In the lab, NaSb (P21/c) shows a density of 4.03 g/cm³ (X-ray). r2SCAN predicts that NaSb (P4/mmm) has a density ρ of 4.68 g/cm^3, an energy above the convex hull of competing phases of 45 meV per atom, an atomization energy per atom of 2.22 eV per atom and a DOS at the Fermi level of 0.29 per eV per atom.

r2SCAN predicts that Rh3Ca2Si (R-3m) has a density ρ of 6.76 g/cm^3, an atomization energy per atom of 4.93 eV per atom and a DOS at the Fermi level of 0.434 per eV per atom.

r2SCAN predicts that Ni2La2I (C2/m) has a density ρ of 6.55 g/cm^3, an energy above the convex hull of competing phases of -67 meV per atom, an atomization energy per atom of 4.47 eV per atom and a DOS at the Fermi level of 0.54 per eV per atom.

r2SCAN predicts that OsNb2H2 (I4/mmm) has a density ρ of 11.72 g/cm^3, an energy above the convex hull of competing phases of 111 meV per atom, an atomization energy per atom of 5.30 eV per atom and a DOS at the Fermi level of 0.61 per eV per atom.

r2SCAN predicts that AlCu2Sc (Fm-3m) has a density ρ of 5.66 g/cm^3, an energy above the convex hull of competing phases of -34 meV per atom, an atomization energy per atom of 4.29 eV per atom and a DOS at the Fermi level of 0.37 per eV per atom.

r2SCAN gives In2Ti6H (P-3m1) a density ρ of 5.94 g/cm^3, an energy above the convex hull of competing phases of 30 meV per atom, an atomization energy per atom of 4.15 eV per atom and a DOS at the Fermi level of 0.64 per eV per atom.

r2SCAN predicts that ZrNbO3(PO4) (P-3) has a density ρ of 2.98 g/cm^3, an energy above the convex hull of competing phases of 68 meV per atom and an atomization energy per atom of 6.49 eV per atom.

r2SCAN+rVV10 gives SnZnNa2S4 (I-4) a density ρ of 3.11 g/cm^3, an energy above the convex hull of competing phases of 48 meV per atom and an atomization energy per atom of 3.45 eV per atom.

r2SCAN+rVV10 gives RbAu4In2 (I4/mcm) a density ρ of 11.31 g/cm^3, an energy above the convex hull of competing phases of -10 meV per atom, an atomization energy per atom of 3.34 eV per atom and a DOS at the Fermi level of 0.27 per eV per atom.

r2SCAN gives Pd2Ga (Pnma) a density ρ of 10.71 g/cm^3, an energy above the convex hull of competing phases of -35 meV per atom, an atomization energy per atom of 4.32 eV per atom and a DOS at the Fermi level of 0.40 per eV per atom.

r2SCAN+rVV10 gives Ga2Mg3As4 (P-3m1) a density ρ of 4.20 g/cm^3, an atomization energy per atom of 3.05 eV per atom and a DOS at the Fermi level of 0.172 per eV per atom.

Measurements on LiNiO2 (rhombohedral CsCl2I type, R-3m) find a density of 4.81 g/cm³. r2SCAN predicts that LiNiO2 (lithium nickel oxide) (C2/m) has a density ρ of 4.87 g/cm^3, an energy above the convex hull of competing phases of 6 meV per atom and an atomization energy per atom of 4.53 eV per atom.